DFT results

At the LAK level, orthorhombic MnGeO4 in #65 (remark: not the ground state) shows a net magnetic moment μ of 0.50 μB per atom.